Calculated properties

Formula  Symmetry  System  Method  Remark  Calculated VBM–CBM gap [eV]
hexagonal YbAu₃B₂  P6/mmm  -  DFT-HSE06  4f levels left out  0.00
tetragonal Ba₂CoOsO₆  P4/mmm  ordered, space group P4/mmm, 67% unlike pairs  MVS  -  0.00